{"formula": "HgCd₂S₂Se", "sg": "Imm2", "xc": "Stillinger-Weber (force field)", "volume [Å³ per atom]": 25.9}
{"formula": "K₂HOCl", "sg": "P2₁/m", "case": "(100) facet, slab thickness = 12.1 Å", "xc": "r2SCAN", "calculated band gap [eV]": 4.13}
{"formula": "AuYO₂", "sg": "P6₃/mmc", "case": "neutral yttrium vacancy (V(Y)), 32 atoms per supercell, pure elements as reference", "xc": "SevenNet-0+D3(BJ) (machine-learned potential)", "formation energy [eV]": 10.30}
{"formula": "AlCo₂Si₂", "sg": "C2/m", "xc": "mBEEF", "near-Fermi-level density of states (DOS, window half-width ≈ 0.4 eV) [states/eV per atom]": 0.320}